Within LDA, a slab cut parallel to the (100) plane of Ge<sub>2</sub>NiPd (thickness ≈ 9 Å, indices referred to the ordered cell) is found to have an average DOS within approximately ±0.2 eV of the Fermi level of 0.491 states/eV per atom.

Within MACE-MPA-0+D3(BJ) (machine-learned potential), Ba<sub>2</sub>N<sub>2</sub>O<sub>12</sub>Si<sub>6</sub>Sr [P3, No. 143] is found to have a volume per atom of 13.6 Å3/atom.

AgMgN [Pnma, No. 62] was studied in PET-MAD-S 1.6 (machine-learned potential), where its volume per atom equals 13.2 Å3/atom.

GeO<sub>4</sub>Si(001) [P2<sub>1</sub>/c, No. 14] (7.1 Å thick film) was studied in MACE-MPA-0+D3(BJ) (machine-learned potential), where its E<sub>surf</sub> equals 2.03 J m-2.

Within PBE+D3(BJ), cubic Na<sub>3</sub>PS<sub>4</sub>(001) (10.4 Å thick film) (remark: doubtful: it includes the strain energy of another functional's geometry) is found to have an E<sub>surf</sub> of 0.49 J m-2.

A Bi substitutional on Se in Mo<sub>2</sub>S<sub>2</sub>SeTe [P3m1, No. 156] (substitution level 1/4) was studied in PBE+D3(BJ) (remark: doubtful), where its M<sub>tot</sub> per cell equals 0.369 μ_B and its maximum spin magnetic moment on a single atom equals 0.047 μ_B.

A 2D slab of As<sub>3</sub>Sb<sub>3</sub>Se<sub>4</sub>Te<sub>5</sub> was studied in r2SCAN+rVV10 (remark: doubtful), where its ionisation energy equals 4.81 eV.

Within LDA, a neutral vacancy on the Zr sublattice (6-fold site) in N<sub>4</sub>Zr<sub>3</sub> [I4<sub>1</sub>/amd, No. 141] (supercell of 28 atoms) is found to have a M<sub>tot</sub> per cell of 2.01 μ_B and a maximum spin magnetic moment on a single atom of 0.356 μ_B.

Within HSE06, GeSn(010) [Imm2, No. 44] (21.5 Å layer with hydrogen surface passivation) (remark: doubtful: the step to a band edge, which was taken from another method's bands, may not hold here) is found to have a work function φ of 4.51 eV.

Cd<sub>2</sub>Se<sub>2</sub>SnTe(11-20) [P3m1, No. 156] (8.4 Å thick film) was studied in GGA-PBE (remark: doubtful: it includes the strain energy of another functional's geometry), where its E<sub>surf</sub> equals 0.21 J m-2.

Within GGA-PBEsol, a Nb substitutional on Ti in PdSi<sub>2</sub>Ti [P2<sub>1</sub>/m, No. 11] (dopant: Nb, 12.5%) (remark: doubtful: the average over energy may be far from the value at the Fermi level itself, and can even change the other way) is found to have an average DOS within approximately ±0.4 eV of the Fermi level of 0.406 states/eV per atom.

Within GGA-PBEsol, HfZrSi2O8 [C2/m] is found to have a unit cell dimension a of 15.11 angstrom, a b lattice parameter of 3.043 angstrom and a c of 6.851 angstrom.